| compound | symmetry | case | functional | remark | result | expt. |
|---|---|---|---|---|---|---|
| NbMoSSe3 | P3m1 | - | SOGGA | doubtful: it includes the strain energy of another functional's geometry | formation energy -0.86 eV/atom | - |
| Rb2SnBrI3 | Immm | - | evGW@r²SCAN | - | calculated smallest direct gap 2.102 eV | - |
| Li3N | Pm-3m | - | DFT-r2SCAN | - | calculated band gap 1.15 eV | Li3N (P6/mmm): band gap 2.2 eV (300 K) |
| rocksalt ZrN | Fm-3m | -2.4% [001] uniaxial strain | DFT-PBEsol | - | calculated band gap 0.00 eV | unstrained ZrN (NaCl type, Fm-3m): band gap 0 eV (a metal, no gap) |
| Mg3La3AlGa2Si3 | C2 | - | DFT-PBEsol | - | formation energy -0.43 eV/atom | - |
| YCu4Ag | F-43m | fixed YPd4Ag cell | DFT-HSE06 | without LO-TO splitting | highest zone-center phonon 183 cm-1 | - |
| Cu2Ti4SbP5 | Fmm2 | - | PET-OMAD-S (machine-learned potential) | - | formation energy -0.62 eV/atom | - |
| CaVZnF6 | P312 | - | TASK | - | magnetic moment 0.33 μB/atom | - |
| ZnSiF6 | Fm-3m | - | DFT (LDA) | - | calculated smallest direct gap 6.004 eV | - |
| Fe3GaAl2 | P4/mmm | (001) plane strained biaxially by -1.2% | DFT-PBEsol | without LO-TO splitting | highest zone-center phonon 351 cm-1 | - |
| AgSbSn2 | P4/mmm | - | DFT-r2SCAN | doubtful: differences from other cells or methods may come from unequal k-meshes, smearings or other settings; without LO-TO splitting | highest zone-center phonon 96 cm-1 | - |
| LaH2I | R-3m | sheared by +1.5% between the [11-20] and [1-100] axes | PET-MAD-S 1.6+D3(BJ) (machine-learned potential) | - | lowest optical phonon at the zone centre (negative if imaginary) 34.81 cm⁻¹ | - |